Calculated properties

Cu$_{2}$O(100) with bridging OH at an areal density of 5.6/nm², standing in for copper's native oxide, reaction O-H* + MoCp2H2 → O-MoH2(C5H5)* + CpH (with that O pulled off the surface; MoCp2H2 = bis(cyclopentadienyl)dihydridomolybdenum), 1.43 nm² cell by optB88-vdW//r²SCAN+rVV10 (remark: r2SCAN+rVV10 missed its lab check on barriers) -> activation barrier from the adsorbed state 1.85 eV, transition-state energy relative to the separated reactants 0.78 eV
a rearranged form of bare β-Ga2O3(010), after adsorbing 2.9 HBr per nm², 1.37 nm² cell by r²SCAN+rVV10 -> mean net atomic charge (Bader) before modification, surface Ga that gains 1 added Br neighbors 1.90 e, mean atoms-in-molecules (AIM) Bader charge after the modification for surface Ga having 1 added Br in its coordination shell 1.86 e, avg. Ga-O back bond length, surface before modification, intact bonds, surface Ga with 1 added Br 1.875 Å, average length of the unbroken Ga–O back bonds after surface modification, for surface Ga atoms with 1 added Br attached 1.974 Å